HISS gives interstitial Cu in alpha-Al2O3 (space group R-3c) (net spin 2 μB at charge +3 and 1 μB at charge +2) a mass-weighted displacement ΔQ between the charge states (+3/+2) of 1.34 amu^½ Å and a largest displacement of an atom between the charge states (+3/+2) of 0.16 Å.